Calculated properties

When N substituting for O (site 1 of 4) in La2TaNbO8 (C2) (1 in 16) is calculated with HSE06, the calculated widest gap near the Fermi level is 2.466 eV, the calculated gap between filled and empty levels is 2.248 eV, the net spin moment of the cell is 1 μB and the largest spin moment on one atom is 0.539 μB.
We ran PBEsol on Zn3CdSTe3 (Pm, #6) and found that its calculated widest gap near the Fermi level is 0.850 eV and its calculated gap between filled and empty levels is 0.850 eV.
We ran ωB97X on AgLaCa2F8 (I4/mmm, #139) and found that its calculated widest gap near the Fermi level is 10.41 eV and its calculated gap between filled and empty levels is 10.41 eV.
In experiments on HfSe2 (P-3m1), the band gap is 1.1 eV. When 1T-hafnium diselenide is calculated with HSE06+D3(BJ), the calculated widest gap near the Fermi level is 0.773 eV and the calculated gap between filled and empty levels is 0.773 eV.